At the GGA-PBEsol level, the Si solute atom at the (111) surface of Co in Fm-3m, No. 225 (unreconstructed, with the B step (close-packed, with a triangular microfacet), on the vicinal (332) surface with terraces 11.3 Å wide, one Si per 7.3 Å of step, with Si in place of a top-layer Co atom in the terrace's middle) shows a height above the unrelaxed terrace of 0.00 Å and a shortest Si-Co distance of 2.43 Å. According to GGA-PBEsol, B atom adsorption on the (111) surface of Cu in Fm-3m, No. 225 (unreconstructed, with the B step (close-packed, with a triangular microfacet), on the vicinal (332) surface with terraces 11.7 Å wide, one B per 7.6 Å of step, with B in the terrace's middle, bonded to 4 Cu of the terrace) has a height above the unrelaxed terrace of 1.02 Å and a shortest B-Cu distance of 1.86 Å.